crystal, symmetry, functional, result
SrSn₄Se₆, P1, r²SCAN+rVV10, elastic constant (C45) -0.2 GPa; elastic constant (C46) 2.3 GPa; elastic constant (C56) -3.2 GPa
MgZr₃PdPt₂Al₂, Amm2, DFT (r2SCAN), elastic constant (C11) 156 GPa; elastic constant (C12) 143 GPa; elastic constant (C13) 129 GPa; elastic constant (C22) 205 GPa; elastic constant (C23) 89.9 GPa; elastic constant (C33) 219 GPa